Computed values

intermetallic Sc2RuPt in Fm-3m / HSE06 / DOS within ~0.2 eV of E_F 0.142 states/eV per atom
intermetallic Nb2V3Mo2 in R-3m / vdW-DF2 / DOS within ~0.2 eV of E_F 1.174 states/eV per atom
intermetallic Pd6AuCu in P4/mmm, uniaxially strained by -1.2% along [001] / r2SCAN / E(ε) − E(0) 0.638 meV per atom / uniaxial stress (+ tensile, − compressive) -0.986 GPa
Ti3Te4 in R-3, +2% biaxial strain in the (0001) plane / PET-OMat-S (machine-learned potential) / E(ε) − E(0) 3.019 meV per atom / mean in-plane normal stress in the tension-positive convention 0.801 GPa
Ta2InSe2S2 in Cm / PET-OMat-S (machine-learned potential) / B_0 40 GPa
sodium strontium antimonide (NaSrSb) in P63/mmc, uniaxially strained by +1% along [1-100] / PET-MAD-S 1.6 (machine-learned potential) / V/N 31.7 A^3/atom
Rb3CsP2Br10 in Pmm2, under 1 GPa / HSE06 / lattice parameter a 7.715 Å / b-axis lattice constant 7.752 Å / cell length c 9.327 Å / density 3.722 g/cc / avg. NN distance r_NN 2.740 Å / minimum distance from Rb to its nearest neighbors 3.550 Å
Eu2Zn2GeSn in P-6m2 / PET-OMat-S (machine-learned potential) (remark: without LO-TO splitting) / top zone-centre optical mode 214 cm^-1
intermetallic Au6CdBi in Pmm2 / PBEsol / lowest optical phonon frequency at Γ (imaginary shown as negative) 29.70 cm^-1
LiCuSO4 in I-4 / r2SCAN / computed E_g^dir 2.315 eV
MnRh2WO8 in Cmmm, -2.4% biaxial strain in the (100) plane / HSE06 / maximum local spin moment 2.994 Bohr magnetons
Hg8SSe7 in P3m1 / PBEsol / V/N 28.6 A^3/atom